Calculated properties

| crystal | system | theory | calculated absolute difference between the G0W0 band gap and 2.3 eV [eV] |
|---|---|---|---|
| 2H β-GaSe | start: r²SCAN | derived from G₀W₀@r2SCAN | 0.14 |